{"formula": "Hf8Ru3Pd", "sg": "P4/mmm", "xc": "DFT-HSE06", "formation enthalpy [eV per atom]": -0.57}
{"formula": "Ti3NbSi2", "sg": "Cmmm", "xc": "DFT (LDA)", "remark": "doubtful: it includes the strain energy of another functional's geometry", "formation enthalpy [eV per atom]": -0.72}
{"formula": "Ir5Ni7", "sg": "P3m1", "xc": "SevenNet-0 (machine-learned potential)", "formation enthalpy [eV per atom]": 0.07}
{"formula": "ordered Hf0.75Zr0.25S1.25Te0.75", "sg": "P3m1", "xc": "r²SCAN+D3(BJ)", "formation enthalpy [eV per atom]": -1.54}
{"formula": "Ru3Ag2Ni7", "sg": "P3m1", "xc": "SevenNet-0 (machine-learned potential)", "formation enthalpy [eV per atom]": 0.17}
{"formula": "CeCuO3", "sg": "R-3c", "xc": "DFT-r2SCAN", "formation enthalpy [eV per atom]": -2.36}
{"formula": "Cd3S2Te", "sg": "Cm", "case": "P1 ordered phase", "xc": "DFT-HSE06", "formation enthalpy [eV per atom]": -0.66}
{"formula": "Ba2MnTeO6", "sg": "P4/mmm", "xc": "DFT-HSE06", "formation enthalpy [eV per atom]": -2.02}
{"formula": "B4NP2As", "sg": "P3m1", "xc": "DFT-PBEsol", "formation enthalpy [eV per atom]": -0.14}
{"formula": "SnTiSSe3", "sg": "Pm", "xc": "r²SCAN+rVV10", "formation enthalpy [eV per atom]": -0.86}
{"formula": "PbSnO3", "sg": "P4/mbm", "xc": "DFT (LDA)", "remark": "doubtful: it includes the strain energy of another functional's geometry", "formation enthalpy [eV per atom]": -1.69}
{"formula": "MoCo3Si5", "sg": "P3m1", "xc": "RPA@r²SCAN", "formation enthalpy [eV per atom]": -0.26}
{"formula": "Ni2CuIn2", "sg": "P3m1", "xc": "DFT-HSE06", "formation enthalpy [eV per atom]": -0.09}
{"formula": "PbCd2SeTe2", "sg": "I4/mmm", "xc": "DFT (LDA)", "formation enthalpy [eV per atom]": -0.34}
{"formula": "Cs5AuO2Se", "sg": "P4/mmm", "xc": "DFT-HSE06", "formation enthalpy [eV per atom]": -1.05}
{"formula": "RhCu5", "sg": "R32", "xc": "PET-OMat-S (machine-learned potential)", "formation enthalpy [eV per atom]": 0.03}
{"formula": "Pb2FeTaO6", "sg": "Pmm2", "xc": "DFT-r2SCAN", "remark": "not the ground state", "formation enthalpy [eV per atom]": -2.05}
{"formula": "Rh4CuAl5", "sg": "P4/mmm", "xc": "LAK", "remark": "doubtful: it includes the strain energy of another functional's geometry", "formation enthalpy [eV per atom]": -0.94}
{"formula": "MoGa12", "sg": "Im-3", "xc": "AM05", "formation enthalpy [eV per atom]": -0.09}
{"formula": "In3Al2BAs6", "sg": "P3m1", "xc": "MACE-MPA-0 (machine-learned potential)", "formation enthalpy [eV per atom]": -0.11}
{"formula": "HgBe3S3Te", "sg": "R3m", "xc": "PET-OMat-S (machine-learned potential)", "formation enthalpy [eV per atom]": -0.69}
{"formula": "Sr3Mg4La", "sg": "P4/mmm", "xc": "DFT-r2SCAN", "formation enthalpy [eV per atom]": -0.06}
{"formula": "SnAs4Se7", "sg": "P-3m1", "xc": "rev-vdW-DF2", "formation enthalpy [eV per atom]": -0.17}
{"formula": "WMo2Pt2", "sg": "I4mm", "xc": "DFT-r2SCAN", "formation enthalpy [eV per atom]": -0.12}
{"formula": "Fe5Co3B8", "sg": "Cm", "xc": "PET-OMat-S (machine-learned potential)", "formation enthalpy [eV per atom]": -0.36}
{"formula": "RhPtNiGa", "sg": "F-43m", "xc": "DFT (LDA)", "formation enthalpy [eV per atom]": -0.36}
{"formula": "CoCu3In4", "sg": "P4/mmm", "xc": "DFT-r2SCAN", "formation enthalpy [eV per atom]": 0.12}
{"formula": "Pb3Mg3S2Se4", "sg": "Cm", "xc": "rMS-RPBEl", "remark": "doubtful: it includes the strain energy of another functional's geometry", "formation enthalpy [eV per atom]": -0.79}
{"formula": "YSc4BN6", "sg": "P2/m", "xc": "PET-MAD-S 1.6 (machine-learned potential)", "formation enthalpy [eV per atom]": -1.42}
{"formula": "Mn3Fe9NiPt2", "sg": "Cm", "xc": "DFT-PBEsol", "remark": "doubtful", "formation enthalpy [eV per atom]": 0.06}
{"formula": "Fe2RuMn3Ni2", "sg": "R3m", "xc": "PET-OMat-S (machine-learned potential)", "formation enthalpy [eV per atom]": 0.07}
{"formula": "Nb2Fe2In", "sg": "P4/mbm", "xc": "DFT-r2SCAN", "formation enthalpy [eV per atom]": 0.17}